At the r²SCAN level, ZrTa₂N [#129] shows a root-mean-square Fermi velocity of 4.38 10⁵ m/s, a plasma frequency along a of 4.83 eV, a plasma frequency along b of 4.83 eV and a plasma frequency along c of 3.84 eV.
At the r²SCAN level, L21 Rh₂CuSn shows a root-mean-square Fermi velocity of 6.11 10⁵ m/s, a plasma frequency along a of 5.15 eV, a plasma frequency along b of 5.15 eV and a plasma frequency along c of 5.15 eV.
According to r²SCAN, Ti₄Ta₂C₅ [#12] has a root-mean-square Fermi velocity of 4.29 10⁵ m/s, a plasma frequency along a of 3.65 eV, a plasma frequency along b of 3.32 eV and a plasma frequency along c of 3.56 eV.
According to r²SCAN, Ti₄Cd₃ [#139] has a root-mean-square Fermi velocity of 4.10 10⁵ m/s, a plasma frequency along a of 4.35 eV, a plasma frequency along b of 4.35 eV and a plasma frequency along c of 2.30 eV.
According to r²SCAN, TiV3C4 [I4/mmm] has a root-mean-square Fermi velocity of 4.22 10⁵ m/s, a plasma frequency along a of 5.46 eV, a plasma frequency along b of 5.46 eV and a plasma frequency along c of 4.24 eV.
According to r²SCAN, Ba₂Nb₅O₉ [#123] has a root-mean-square Fermi velocity of 5.75 10⁵ m/s, a plasma frequency along a of 3.65 eV, a plasma frequency along b of 3.65 eV and a plasma frequency along c of 1.18 eV.
According to r²SCAN, Ba₄SI₃ [#13] has a root-mean-square Fermi velocity of 4.13 10⁵ m/s, a plasma frequency along a of 2.00 eV, a plasma frequency along b of 2.23 eV and a plasma frequency along c of 2.64 eV.
At the r²SCAN level, Ti₃Bi₂ [#166] shows a root-mean-square Fermi velocity of 2.46 10⁵ m/s, a plasma frequency along a of 2.14 eV, a plasma frequency along b of 2.14 eV and a plasma frequency along c of 1.35 eV.
At the r²SCAN level, HfTi₄N₄ [#87] shows a root-mean-square Fermi velocity of 3.89 10⁵ m/s, a plasma frequency along a of 3.84 eV, a plasma frequency along b of 3.84 eV and a plasma frequency along c of 4.48 eV.
According to r²SCAN, β-Ta2H [C222] has a root-mean-square Fermi velocity of 6.04 10⁵ m/s, a plasma frequency along a of 6.25 eV, a plasma frequency along b of 5.77 eV and a plasma frequency along c of 5.81 eV.
According to r²SCAN, Co₃GaGe₂ [#191] has a root-mean-square Fermi velocity of 3.95 10⁵ m/s, a plasma frequency along a of 2.10 eV, a plasma frequency along b of 2.10 eV and a plasma frequency along c of 4.66 eV.
According to r²SCAN, KBaTa₂O₆ [#123] has a root-mean-square Fermi velocity of 6.32 10⁵ m/s, a plasma frequency along a of 3.85 eV, a plasma frequency along b of 3.85 eV and a plasma frequency along c of 3.70 eV.